## V3Ba2O9 (space group P21, no. 4)
r2SCAN+U shifted to the HSE06 gap results
refractive index at 589 nm nearly normal to the bc plane: 1.97
RI at 589 nm (along b): 2.02
index of refraction at 589 nm for light polarized 3° from the c-axis: 2.04